{"formula": "organosilicate glass (SiCOH) with one methyl group to three Si (modelled as Si30C10O55H30)", "case": "one NO molecule, at one cell's lowest site, centred 2.87 Å from the nearest atom of the undisturbed glass, closest contact O to H 2.79 Å", "xc": "PBE0-D3(BJ) on r2SCAN+rVV10 geometries", "remark": "not checked against measurements; the glass is a bond-switching model; the search can miss sites where the gas takes an electron or reacts", "solution energy (from the free gas, negative if bound) [eV]": -0.25}
{"formula": "HF-mediated In–O bond scission in the In2O3 model cluster In(OH)2(H2O)-OIn(OH)2(H2O) in water", "case": "3 added explicit waters, c(etchant) = 1 mol/L, via initial addition of the new group to the metal", "xc": "PBE0-D3(BJ)/SMD//B3LYP-D4", "remark": "this method missed its lab check; includes the metal's uptake of water; the metal may hold too few waters; forms with a further bridge, which can be much lower, were left out", "Gibbs energy of the reactant complex relative to the separated reactants (25 °C) [kJ/mol]": -56.9, "Gibbs energy of the first transition state relative to the separated reactants (In-F forms, 25 °C) [kJ/mol]": -24.1, "Gibbs energy of the intermediate relative to the separated reactants (with the bond whole and a new group other than water on the metal, 25 °C) [kJ/mol]": -70.1, "Gibbs energy of the second transition state relative to the separated reactants (In-O breaks, 25 °C) [kJ/mol]": -23.7, "Gibbs energy of the product complex relative to the separated reactants (25 °C) [kJ/mol]": -40.6}
{"formula": "hole-induced peroxide defect (self-trapped holes, net charge +2) in underdense amorphous InGaZnO4 (4.75 g/cm³)", "case": "on atoms within a few Å of an O site at the top of the valence band, originally bonded to Ga at 1.85 Å, Zn at 1.99 Å, In at 2.07 Å, Fermi level at the conduction band minimum, against the perfect film", "xc": "HSE06", "remark": "a learned potential made the glass; not checked against measurements, and a related check on crystals missed; one site in one model", "formation energy (charge +2) [eV]": 3.77}
{"formula": "amorphous indium gallium zinc oxide with an atomic ratio of In:Ga:Zn = 1:3:6", "case": "O atom (bonded to 4 Zn; 3.21 Å from the defect) at interstitial H (charge +1; as a hydroxyl; nearest metals Zn at 2.2 Å, Zn at 2.4 Å, Zn at 2.4 Å, Ga at 2.6 Å and Zn at 2.8 Å)", "xc": "LAK on r2SCAN geometries", "remark": "such values missed their lab check; a learned potential made the glass; includes a lasting rearrangement of the glass; the sign means little, as η is near 1", "quadrupole coupling C_Q of ¹⁷O [MHz]": 2.10}
{"formula": "Mo(CH3)Cl4(a) → MoCl4(a) + CH3(a) on the molybdenum (110) surface", "xc": "harmonic transition-state theory on r2SCAN+rVV10//rev-vdW-DF2", "remark": "the same calculation in rev-vdW-DF2 missed its lab check on barriers; only an estimate, as no saddle converged; a reactant or product has no intact minimum", "log10 of the backward rate constant in s⁻¹ (300 °C, per site at unit coverages)": -1.3}
{"formula": "Cu (copper)", "sg": "Fm-3m", "case": "suspended (100)-oriented film, 0.72 nm in thickness,, number of atomic layers: 4, T: 300 K, transport axis: [011]", "xc": "PBEsol on rescaled r2SCAN geometries", "remark": "not checked against measurements", "ballistic conductance per width (Fermi level shifted by -0.2 eV) [G₀/nm]": 10.4, "ballistic conductance per width (Fermi level shifted by -0.1 eV) [G₀/nm]": 10.7, "ballistic conductance per width (Fermi level shifted by +0.1 eV) [G₀/nm]": 11.8, "ballistic conductance per width (Fermi level shifted by +0.2 eV) [G₀/nm]": 12.3}
{"formula": "bare Co(0001)", "case": "C atom (in C10H9Ru; bonded to H, 2 C and Ru; one of 9 alike) of reacted RuCp2 (split into C10H9Ru (on Co) and H (on Co)), coverage 1.19 per nm²", "xc": "r2SCAN on r2SCAN+rVV10 geometries", "remark": "other products may be lower; the hole is probably overscreened in this small cell; a charge-transfer final state, so the main line may lie higher", "Bader charge of C (with the core hole, counting its charge) [e]": -1.24, "adsorbate's gain of Bader electrons with the core hole (which overstates the charge transfer)": 0.57}
{"formula": "(3 1 0)-plane anti-phase boundary produced by a 1/2[1 -1 1] translation in NiAl (structure type CsCl)", "xc": "RPBE", "remark": "not checked against measurements", "antiphase boundary energy [J/m²]": 1.045}
{"formula": "the gas-phase dissociative electron attachment e⁻ + SiOBr2 → SiBr2 + O⁻", "xc": "CCSD(T)//ωB97X-D3(BJ)", "remark": "not checked against measurements", "thermochemical threshold energy at 0 K [eV]": 4.06}
{"formula": "TiCl2* ⟶ TiCl* + Cl* at the Al-terminated (110) facet of γ-phase TiAl", "xc": "r2SCAN+rVV10//rev-vdW-DF2", "remark": "this method puts whole depositions too far uphill; the energy of spin polarization is rev-vdW-DF2's; the slab's lower magnetic state isn't used", "reaction energy (each species adsorbed separately) [eV]": 0.91}
{"formula": "BO adsorbed on Al-terminated Al3Ti(110)", "xc": "r2SCAN+rVV10//rev-vdW-DF2", "remark": "the same calculation in rev-vdW-DF2 missed its lab check", "formation energy (against BH3(g), H2O(g) and H2(g)) [eV]": -1.88}
{"formula": "one Co atom on suspended graphene bearing a triple-vacancy defect", "case": "transition state for permeation through the layer", "xc": "r2SCAN+rVV10", "distance from the sheet's mid-plane [Å]": 0.05, "Bader charge of Co [e]": 0.89, "Hirshfeld moment of Co [μB]": 1.38, "net spin moment [μB]": 1, "shortest Co-C distance [Å]": 1.81, "deformation energy of the sheet [eV]": 1.52}